Computed values

formula  case  method  remark  result
amorphous Ga-Zn oxide (Ga:Zn = 1:1)  Ga atom (neighbours O at 1.86, 1.91 and 1.96 Å; H at 2.02 Å; nearest metal Zn at 2.75 Å; 1.68 Å from the defect) with the most spin in its sphere at an O vacancy holding one H (charge 0; as H on metal; the missing O was bonded to 2 Ga and 2 Zn; nearest metals Ga at 1.7 Å, Ga at 1.9 Å, Zn at 2.2 Å, Zn at 2.4 Å and Zn at 3.5 Å)  r2SCAN  a learned potential made the glass; this form is never the stable one in HSE06  s-orbital spin population in the atom's PAW sphere 0.110 electrons; spin-up minus spin-down p occupancy of the atom's PAW sphere 0.094 electrons; net spin of d character in the atom's projector augmented-wave sphere 0.012 electrons
a-InGaZnO4 (cooling rate 270 K/ps)  H atom (neighbours Zn at 1.69 Å (which has 4 O), In at 1.78 Å (4 O); nearest O at 2.60 and 2.62 Å) at an O vacancy holding one H (charge 0; as H on metal; the missing O was bonded to 2 In, 1 Ga and 1 Zn; nearest metals In at 2.1 Å, Zn at 2.2 Å, In at 2.3 Å, Ga at 3.2 Å and Ga at 3.4 Å)  HSE06 on r²SCAN geometries  a learned potential made the glass; it may ionize in a larger cell; this form is never the stable one in HSE06  s-orbital spin population in the atom's PAW sphere 0.011 electrons
a-GaZnO (Ga:Zn = 2:1)  O atom (neighbours Ga at 1.89 Å (which has 4 O), Ga at 1.89 Å (3 O), Zn at 1.97 Å (4 O); 3.04 Å from the defect) at an O vacancy (charge +1; the missing O was bonded to 2 Ga and 1 Zn; nearest metals Ga at 1.8 Å, Zn at 1.9 Å, Ga at 2.2 Å, Ga at 2.7 Å and Zn at 3.3 Å)  r2SCAN  a learned potential made the glass; this form is never the stable one in HSE06  s-orbital spin population in the atom's PAW sphere 0.005 electrons; spin-up minus spin-down p occupancy of the atom's PAW sphere 0.050 electrons
amorphous In-Ga oxide (In:Ga = 1:5)  O atom (neighbours Ga at 1.96 Å (which has 4 O), Ga at 1.98 Å (5 O), Ga at 2.07 Å (6 O), In at 2.28 Å (5 O); 2.75 Å from the defect) at an O vacancy holding one H (charge 0; as H on metal; the missing O was bonded to 3 Ga; nearest metals Ga at 1.8 Å, Ga at 2.1 Å, Ga at 2.1 Å, In at 3.2 Å and Ga at 3.4 Å)  HSE06 on r²SCAN geometries  a learned potential made the glass; it may ionize in a larger cell; this form is never the stable one in HSE06  s-orbital spin population in the atom's PAW sphere 0.006 electrons; spin-up minus spin-down p occupancy of the atom's PAW sphere 0.033 electrons
amorphous mixed oxide of indium, gallium and zinc in the atomic proportions 1:1:4  H atom (neighbours Zn at 1.73 Å (which has 3 O), In at 1.94 Å (5 O); nearest O at 2.70 and 2.75 Å) at an O vacancy holding one H (charge 0; as H on metal; the missing O was bonded to 1 In and 2 Zn; nearest metals Zn at 1.6 Å, In at 2.1 Å, In at 2.5 Å, Ga at 3.0 Å and Zn at 3.0 Å)  HSE06 on r²SCAN geometries  a learned potential made the glass; this form is never the stable one in HSE06  s-orbital spin population in the atom's PAW sphere 0.027 electrons
amorphous In-Ga-Zn oxide (In:Ga:Zn = 2:3:1)  Ga atom (neighbours O at 1.82, 1.87 and 1.89 Å; nearest metal Zn at 2.79 Å; 2.0 Å from the defect) with the most spin in its sphere at an O vacancy (charge +1; the missing O was bonded to 1 In and 2 Ga; nearest metals In at 1.4 Å, Ga at 2.0 Å, Ga at 2.4 Å, In at 3.3 Å and Zn at 3.5 Å)  LAK on r²SCAN geometries  a learned potential made the glass; this form is never the stable one in HSE06  s-orbital spin population in the atom's PAW sphere 0.072 electrons; spin-up minus spin-down p occupancy of the atom's PAW sphere 0.091 electrons; net spin of d character in the atom's projector augmented-wave sphere 0.008 electrons
a-GaZnO (Ga:Zn = 5:1)  Ga atom (neighbours O at 1.84, 1.85, 1.88 and 1.90 Å; nearest metal Ga at 3.08 Å; 4.25 Å from the defect) at an O vacancy holding one H (charge 0; as H on metal; the missing O was bonded to 2 Ga and 2 Zn; nearest metals Zn at 1.8 Å, Ga at 1.9 Å, Ga at 2.0 Å, Zn at 2.2 Å and Ga at 3.3 Å)  HSE06 on r²SCAN geometries  a learned potential made the glass; it may ionize in a larger cell; this form is never the stable one in HSE06  s-orbital spin population in the atom's PAW sphere 0.005 electrons; spin-up minus spin-down p occupancy of the atom's PAW sphere 0.003 electrons; net spin of d character in the atom's projector augmented-wave sphere 0.001 electrons
amorphous In-Ga oxide (In:Ga = 1:2)  O atom (neighbours Ga at 1.87 Å (which has 5 O), Ga at 1.87 Å (3 O), Ga at 1.88 Å (4 O); 2.77 Å from the defect) at an O vacancy holding one H (charge 0; as H on metal; the missing O was bonded to 2 In and 2 Ga; nearest metals Ga at 1.8 Å, In at 2.0 Å, In at 2.3 Å, Ga at 2.5 Å and Ga at 3.7 Å)  HSE06 on r²SCAN geometries  a learned potential made the glass; it may ionize in a larger cell; this form is never the stable one in HSE06  s-orbital spin population in the atom's PAW sphere 0.010 electrons; spin-up minus spin-down p occupancy of the atom's PAW sphere 0.044 electrons
amorphous mixed oxide of indium, gallium and zinc in the atomic proportions 1:4:1  In atom (neighbours O at 2.03, 2.05, 2.07 and 2.07 Å; nearest metal Ga at 3.15 Å; 4.77 Å from the defect) at an O vacancy (charge +1; the missing O was bonded to 3 Ga; nearest metals Ga at 1.8 Å, Ga at 2.1 Å, Ga at 3.0 Å, Zn at 3.1 Å and Ga at 3.5 Å)  r2SCAN  a learned potential made the glass; this form is never the stable one in HSE06  s-orbital spin population in the atom's PAW sphere 0.006 electrons; spin-up minus spin-down p occupancy of the atom's PAW sphere 0.003 electrons; net spin of d character in the atom's projector augmented-wave sphere 0.000 electrons
a-GaZnO (Ga:Zn = 1:5)  Zn atom (neighbours O at 1.89 and 1.97 Å; H at 1.58 Å; nearest metal Zn at 3.16 Å; 1.58 Å from the defect) at an O vacancy with one H 2.4 Å away (charge 0; as H on metal; the missing O was bonded to 1 Ga and 3 Zn; the metals nearest to the vacant site are Ga at 1.7 Å, Zn at 2.1 Å, Zn at 2.1 Å, Zn at 2.5 Å and Ga at 3.2 Å)  HSE06 on r²SCAN geometries  a learned potential made the glass; this form is never the stable one in HSE06  s-orbital spin population in the atom's PAW sphere -0.001 electrons; spin-up minus spin-down p occupancy of the atom's PAW sphere 0.012 electrons; net spin of d character in the atom's projector augmented-wave sphere 0.008 electrons
amorphous In-Ga-Zn oxide (In:Ga:Zn = 1:1:2)  H atom (neighbours Ga at 1.90 Å (which has 4 O), Zn at 2.02 Å (4 O), In at 2.05 Å (3 O); nearest O at 2.50 and 2.64 Å) at an O vacancy holding one H (charge 0; as H on metal; the missing O was bonded to 1 In, 1 Ga and 2 Zn; nearest metals In at 1.6 Å, Zn at 2.3 Å, Zn at 2.4 Å, Ga at 2.4 Å and Ga at 3.5 Å)  HSE06 on r²SCAN geometries  a learned potential made the glass; this form is never the stable one in HSE06  s-orbital spin population in the atom's PAW sphere 0.054 electrons
a-InGaO (In:Ga = 3:1)  In atom (neighbours O at 2.14, 2.14, 2.16, 2.21, 2.22 and 2.25 Å; nearest metal In at 2.99 Å; 2.77 Å from the defect) at an O vacancy with one H 3.9 Å away (charge 0; as H on metal; the missing O was bonded to 1 In and 2 Ga; the metals nearest to the vacant site are Ga at 1.4 Å, In at 2.2 Å, In at 2.5 Å, In at 2.6 Å and In at 3.6 Å)  LAK on r²SCAN geometries  a learned potential made the glass; this form is never the stable one in HSE06  s-orbital spin population in the atom's PAW sphere 0.002 electrons; spin-up minus spin-down p occupancy of the atom's PAW sphere 0.002 electrons; net spin of d character in the atom's projector augmented-wave sphere 0.001 electrons